First-principles data

compound, space group, case, method, remark, result
Sn₄S₃Se₂Te₃, Pm, -, rVV10, -, density of electronic states g(E) within roughly 0.4 eV on either side of the Fermi level 0.298 states/eV per atom
full-Heusler SnCo₂V, -, "point defect Pb_Sn, site fraction 1/8", DFT-r2SCAN, doubtful: it includes the strain energy of another functional's geometry, substitution energy 1.42 eV
AlBN₂, -, sheet, r2SCAN+D4, doubtful: it includes the strain energy of another functional's geometry, mixing energy relative to isostructural BN and AlN sheets 300.4 meV per atom
V₂ZrH₄, I4₁/a, -, BLYP, -, formation energy per atom -0.34 eV atom⁻¹